Computed values

r²SCAN gives a Te dopant on a Se site in Pb5SnS5Se (P3m1) (1-in-4 replacement) a calculated largest energy gap near the Fermi level of 0.517 eV and a calculated gap between the highest occupied and lowest unoccupied levels of 0.517 eV.
r²SCAN predicts that the (001) surface of NiCu2Sn4 (C2/m) (10.3 Å film) has a density of electronic states g(E) within roughly 0.2 eV on either side of the Fermi level of 0.373 states/eV per atom.
r²SCAN gives Mg2ScCu (I4/mmm) a density of electronic states g(E) within roughly 0.2 eV on either side of the Fermi level of 0.668 states/eV per atom.
PBEsol gives ScGaN2 (Cm) a calculated band gap E_g of 1.81 eV.
PBEsol gives the (10-11) facet of V3Mn2Al2 (R-3m) (7.0 Å thick layer) a density of electronic states g(E) within roughly 0.2 eV on either side of the Fermi level of 1.035 states/eV per atom, a spin polarization around the Fermi energy of -2.83 % and a maximum local spin moment of 2.547 μ_B.
HSE06 predicts that the (010) facet of ScBi2AlO6 (P21/c) (8.4 Å thick layer) has an ionization potential (IP) of 6.03 eV.
HSE06 predicts that the (100) facet of Cs2TeCl4Br2 (I4/mmm) (7.5 Å thick layer) has a surface energy per unit area of 0.07 J m-2.
PBEsol predicts that the (100) facet of Ta2AlO6 (P42/mnm) (9.3 Å thick layer) has an ionization potential (IP) of 4.82 eV.